Calculations on the gas-phase reaction Ta(CF3)F4 → TaF4 + CF3 with CCSD(T)//PBE0-D3(BJ) yield a bond-breaking enthalpy at 298 K of 258.5 kJ/mol. Calculations on SiGe (F-43m) at a substitutional Bi doping level of 7.3×10²⁰ cm⁻³ (Si-site dopant fraction x = 3.12%) (ordered alloy, periodic array of neutral dopants, at the undoped r2SCAN lattice, no spin-orbit coupling) with LAK on r²SCAN geometries (remark: not checked against measurements) yield a doping-induced valence band edge shift (aligned at the host cores) of -0.017 eV, a remaining spectral weight at the top of the valence band of 98 %, a Bi character at the top of the valence band of 3.1 %, a shift of the conduction band minimum on doping, referenced to the host atomic cores of -0.087 eV, an unfolded spectral weight of the conduction band minimum of 80 % and a Bi character at the bottom of the conduction band of 6.3 %. Calculations on In on Hf's site next to a vacancy of O in monoclinic HfO2 (space group P21/c) (charge 0, spin 1/2, on the O site with 3 Hf at a mean 2.08 Å, about C1 symmetry, nucleus: O with 2 Hf at 1.99 to 2.03 Å and 1 In at 2.21 Å, 2.21 Å from the atom with the most spin) with hybrid DFT (HSE06) (remark: this charge is never the stable one) yield a ¹⁷O A-tensor eigenvalue of smallest magnitude of -26.4 MHz, a ¹⁷O principal hyperfine coupling constant (middle by magnitude) of -26.5 MHz, an oxygen-17 hyperfine interaction tensor eigenvalue farthest from zero of -63.3 MHz and a core contribution to the ¹⁷O Fermi contact term of 9.97 MHz. Calculations on the gas-phase electron-impact dissociative ionization e + TaO(NH2) → Ta(NH2)⁺ + O + 2e with PBE0-D3(BJ)//ωB97X-D3(BJ) (remark: not checked against measurements; a ground state's spin is unsure) yield a thermochemical threshold at 0 K of 14.66 eV. With ωB97M-V//ωB97X-D3(BJ), we obtain for gaseous PtOF2 (name: difluorooxoplatinum) a ΔE_relax (cation, neutral geometry → cation geometry) of -0.78 eV and an energy of the optimised anion relative to the vertically formed anion of -0.54 eV. With a collision-limit estimate on PBE0-D3(BJ), we obtain for the gas-phase reaction Ir(thd)(chd) → Ir(thd) + chd (chd: 1,3-cyclohexadiene, thd: 2,2,6,6-tetramethyl-3,5-heptanedionato) (remark: not checked against measurements) a log₁₀ of the upper-bound high-pressure-limit rate coefficient in s⁻¹ at 200 °C of -25.6, a log₁₀ of the upper-bound high-pressure-limit rate coefficient in s⁻¹ at 300 °C of -17.5 and a log₁₀ of the upper-bound high-pressure-limit rate coefficient in s⁻¹ at 400 °C of -11.9. With RPBE//rev-vdW-DF2, we obtain for adsorbed CO on Rh(211) with preadsorbed O at 7.5 atoms/nm² (1.07 nm² cell) (remark: the same calculation in rev-vdW-DF2 missed its lab check on clean surfaces) an adsorption energy (negative values indicate binding) of -1.21 eV and a ΔΔE_ads vs. clean surface (positive = weaker binding) of 0.54 eV. Calculations on an N atom (bonded to 3 C, and to Al of the surface) of intact adsorbed NMe3 on amorphous Al2O3 with a surface OH density of 7.2 nm⁻² (coverage 0.90 per nm²) with r²SCAN ΔSCF on r²SCAN+rVV10 geometries (remark: one small patch, and a learned potential made the glass; the surface is metastable, as it has a lower form) yield a N 1s binding energy (referenced to the vacuum level of the adsorbate-free surface, calibrated to one measured line) of 405.75 eV. With PW6B95-D3(BJ)//ωB97X-D3(BJ), we obtain for SiBr4 + SiCl2 → SiBr3SiBrCl2 (insertion, gas phase) (remark: the same calculation in ωB97M-V missed its lab check on activation energies) an enthalpy of the singlet transition state relative to the separated reactants at 298 K of 28.1 kJ/mol. Calculations on interstitial Zn in ferroelectric LiNbO3 (space group R3c) with DD-RSH-CAM (remark: a lower state may be missing; the guest may have taken a host atom's site; a further charge may be stable; this method missed its lab check) yield a maximum stable charge state of 2 e. With DFT (r2SCAN), we obtain for hydrogen interstitial (H_i) in amorphous In-Ga oxide with In:Ga = 1:2 (charge -1, as a hydroxyl whose O is bonded to In at 2.14 Å, In at 2.24 Å, In at 2.31 Å, with the next O 2.34 Å from H) (remark: a learned potential made the glass; this method's wavenumbers just missed their lab check) a harmonic O-H stretching frequency of 3559 1/cm, a length of the O–H bond of 0.971 Å and a QTAIM charge of H of 0.55 e. With transition-state theory on optB88-vdW//r²SCAN+rVV10, we obtain for the reaction [CH3S]* + HfCp(NMe2)3 → NMe2* + [CH3S]Hf(C5H5)(NMe2)2 (HfCp(NMe2)3 = (cyclopentadienyl)tris(dimethylamido)hafnium) at a full inhibitor layer of methanethiol (bound by MeSH → CH3S* + ½ H2; 6.3 per nm²), less one molecule per cell, on bare Ru(0001) (1.57 nm² cell, gas at 10 Pa) (remark: not checked against measurements; an unconfirmed saddle; the separated products may be too high; with estimated vibrations) a log10 of the net rate per site in s⁻¹ at 150 °C, ignoring competing reactions of -25.2, a log10 of the net rate per site in s⁻¹ at 250 °C, ignoring competing reactions of -21.7 and a log10 of the net rate per site in s⁻¹ at 350 °C, ignoring competing reactions of -19.3.